DFT results

formula & space group & system & method & remark & result \\
\hline
monoclinic HfO2 & P21/c & Mg on Hf's site next to Zr on Hf's site, charge 0, atom: Mg with 7 O at 2.03 to 2.33 Å, part of the defect & HSE06 ΔSCF on r²SCAN geometries & such values missed their lab check, which had only other elements; the frozen core may make Mg's shifts 10 to 20% too large & Mg 2p core-level binding energy shift relative to substitutional Mg on the Hf site in charge state -2 0.64 eV \\
rutile TiO2 & P42/mnm, no. 136 & Ga–Mg complex (Ga_Ti–Mg_Ti), charge -3, atom: Mg with 6 O at 2.02 to 2.05 Å, part of the defect & PBEsol ΔSCF on r²SCAN geometries & such values missed their lab check, which had only other elements; the frozen core may make Mg's shifts 10 to 20% too large & Mg 2p core-level binding energy shift relative to substitutional Mg on the Ti site in charge state -2 -0.09 eV \\
β-Ga2O3 & C2/m, no. 12 & Al–Mg complex (Al_Ga–Mg_Ga), charge -1, on the Ga site with 6 O at 1.94 to 2.08 Å, atom: Mg with 6 O at 1.98 to 2.15 Å, part of the defect & r²SCAN ΔSCF & such values missed their lab check, which had only other elements; the frozen core may make Mg's shifts 10 to 20% too large & Mg 2p core-level binding energy shift relative to substitutional Mg on the Ga site in charge state -1 0.05 eV; initial-state term of ΔEB(Mg 2p) (reference: Mg on the Ga site, defect charge -1) 0.04 eV; final-state contribution to the Mg 2p core-level shift relative to Mg on the Ga site in charge state -1 0.01 eV \\